polar orthorhombic (Pca21) Hf0.5Zr0.5O2 with Ce on 6.25% of the cation sites, (001) film, in-plane biaxial strain +3%, a single quasi-random Hf15Zr15Ce2O64 configuration / r2SCAN+rVV10 / effective CN of O: 3.2 / mean bond distance of O to its bonded neighbours: 2.158 Å
vacancy-compensated Fe-doped Hf0.5Zr0.5O2 (monoclinic, P21/c) with 18.8% Fe on cation sites and 4.69% vacancies on O sites, fully relaxed Hf13Zr13Fe6O61 supercell, one special quasi-random structure / r2SCAN+rVV10 (remark: an electronic state is unsure) / effective CN of O: 3.3 / mean bond distance of O to its bonded neighbours: 2.100 Å
tetragonal P42/nmc HfO2 with In and Nb substituting 6.25% and 6.25% of the cations, respectively, fully relaxed Hf28In2Nb2O64 supercell, one special quasi-random structure / r2SCAN+rVV10 (remark: the tetragonal cell is distorted, and is tetragonal only on average) / effective CN of O: 3.2 / mean bond distance of O to its bonded neighbours: 2.121 Å
zincblende Ga0.75Sc0.25N doped with O on 6.25% of anion sites and compensated by vacancies on 2.08% of cation sites, fully relaxed Ga35Sc12N45O3 supercell, one special quasi-random structure / r2SCAN+rVV10 / effective CN of O: 3.0 / mean bond distance of O to its bonded neighbours: 1.942 Å
Ti-doped monoclinic Hf0.5Zr0.5O2 (P21/c) with 18.8% of cation sites substituted, fully relaxed Hf13Zr13Ti6O64 supercell, one special quasi-random structure / r2SCAN+rVV10 / effective CN of O: 3.3 / mean bond distance of O to its bonded neighbours: 2.102 Å
tetragonal (P42/nmc) Hf0.5Zr0.5O2 with Ti on 12.5% of the cation sites, clamped to the polar phase's (001) plane at 0% biaxial strain, in its own lowest orientation, one quasi-random Hf14Zr14Ti4O64 cell / r2SCAN+rVV10 (remark: the tetragonal cell is distorted, and is tetragonal only on average) / effective CN of O: 3.1 / mean bond distance of O to its bonded neighbours: 2.092 Å
(La,Ce):ZrO2, tetragonal P42/nmc, 12.5% La plus 6.25% Ce cation-site substitution with compensating vacancies on 3.12% of O sites, fully relaxed Zr26La4Ce2O62 supercell, one special quasi-random structure / r2SCAN+rVV10 (remark: the tetragonal cell is distorted, and is tetragonal only on average) / effective CN of O: 3.3 / mean bond distance of O to its bonded neighbours: 2.180 Å
polar orthorhombic (Pca21) Hf0.5Zr0.5O2 with Ca on 3.12% of the cation sites and compensating vacancies on 1.56% of the O sites, (001) film, in-plane biaxial strain -1%, a single quasi-random Zr16Hf15CaO63 configuration / r2SCAN+rVV10 / effective CN of O: 3.4 / mean bond distance of O to its bonded neighbours: 2.129 Å
P21/c-phase ZrO2 with 6.25% of cation sites La, 6.25% of cation sites Gd and 3.12% of O sites vacant to compensate charge, fully relaxed Zr28La2Gd2O62 supercell, one special quasi-random structure / r2SCAN+rVV10 / effective CN of O: 3.3 / mean bond distance of O to its bonded neighbours: 2.152 Å
Si-doped antipolar orthorhombic Pbca Hf0.5Zr0.5O2 with 6.25% of the cation sites occupied by Si, epitaxially strained to the (111) plane of the polar phase at 0% biaxial strain, in its own lowest-energy orientation, single Hf15Zr15Si2O64 SQS / r2SCAN+rVV10 / effective CN of O: 3.1 / mean bond distance of O to its bonded neighbours: 2.088 Å
polar orthorhombic (Pca21) Hf0.5Zr0.5O2 with Gd on 6.25% of the cation sites and compensating vacancies on 1.56% of the O sites, epitaxially strained to the (111) plane of the polar phase at 0% biaxial strain, in its own lowest-energy orientation, single Hf15Zr15Gd2O63 SQS / r2SCAN+rVV10 / effective CN of O: 3.4 / mean bond distance of O to its bonded neighbours: 2.141 Å
polar orthorhombic (Pca21) Hf0.5Zr0.5O2 with Sb on 6.25% of the cation sites and compensating vacancies on 1.56% of the O sites, stress-free, one quasi-random Hf15Zr15Sb2O63 cell / r2SCAN+rVV10 / effective CN of O: 3.4 / mean bond distance of O to its bonded neighbours: 2.137 Å